ordered GaSe₀.₅S₀.₅ (space group P3m1), neutral S antisite on the Se site (site 1 of 2), 32-atom cell, from the pure elements
functional: PET-MAD-S 1.6+D3(BJ) (machine-learned potential)
energy of formation: -0.35 eV

MgCO₃(110) surface (space group Pnma), 4.7 Å film
functional: LDA
valence band maximum below the vacuum level: 6.81 eV